DFT results

Sb_Te in Pb2CdSeTe2 (space group P-3m1, #164) (1/8 substitution) was studied in PBEsol, where its substitution energy E_sub equals 1.3 eV.